DFT results

hexagonal MoRu9 (P-6m2, #187), biaxial ε∥ = -1%, (0001) plane by PBEsol (remark: doubtful) → strain-induced change in total energy 6.234 meV/atom
tetragonal Co3Cu (I4/mmm, #139), biaxial ε∥ = +1.6%, (110) plane by PBEsol → V/N 10.9 A^3/atom